Calculated properties

Within r2SCAN meta-GGA, a hydrogen-on-nitrogen substitution (H_N) in epsilon-tricobalt nitride (1-in-6 replacement) (remark: doubtful) is found to have a ΔE_sub of -0.4 eV. Within r2SCAN+rVV10, Sn2OF5 (C2/m) is found to have a theoretical widest gap in the density of states around E_F of 2.524 eV and a theoretical electronic gap between occupied and empty levels of 2.524 eV. Within PET-MAD-S 1.6 (machine-learned potential), orthorhombic Rh11MoTi4 (Ama2, no. 40) (distant dopant pair) is found to have an energy of the pair relative to the two isolated defects of 0.148 eV. Within SevenNet-l3i5 (machine-learned potential), a chlorine-on-oxygen substitution (Cl_O) (site 1 of 3) in orthorhombic cadmium gallate (CdGa2O4) (Ama2, no. 40) (1-in-24 replacement) is found to have a ΔE_sub of 1.2 eV. Within r2SCAN+rVV10, a neutral Cd vacancy (site 1 of 3) in Pb4Cd3SnSe8 (Pm) (32-atom cell, from the pure elements) (remark: doubtful: it includes the strain energy of another functional's geometry) is found to have a formation energy of 1.5 eV. A sheet of Ca2PbI6 (P-31m) (1 layer) was studied in r2SCAN+D3(BJ), where its E_vac − E_VBM equals 6.8 eV. tetragonal VTiGe (I4/mmm, no. 139) was studied in DFT (PBEsol), where its volume equals 15 Å³ per atom. The (001) face of tetragonal rubidium tetrachlorochromate(II) (Rb2CrCl4) (I4/mmm, no. 139) (7.9 Å thick) was studied in HSE06 hybrid DFT, where its maximum local spin moment equals 3.635 μB. Within HSE06 hybrid DFT, the (100) face of tetragonal MnCu2SiS4 (I-42m, no. 121) (10.6 Å thick) is found to have a maximum local spin moment of 4.300 μB. Within WC, an antimony-on-phosphorus substitution (Sb_P) (next to 3 Mo and 3 W) in trigonal MoW2TaP4 (P3m1, no. 156) (1-in-16 replacement) is found to have an electronic DOS in a window of about ±0.4 eV centered on the Fermi energy of 0.427 states/eV per atom. Within HSE06 hybrid DFT, a nickel-on-copper substitution (Ni_Cu) (12-fold site) in hexagonal Cu4Hf3Si2 (P-62m, no. 189) (1-in-12 replacement) is found to have a ΔE_sub of -0.5 eV. Neutral antisite arsenic on the lead sublattice (As_Pb) (3-fold site) in rhombohedral Pb2AsI (R3m, no. 160) (28-atom supercell, elemental reference states) was studied in HSE06 hybrid DFT (remark: doubtful: it includes the strain energy of another functional's geometry), where its formation energy equals 1.4 eV.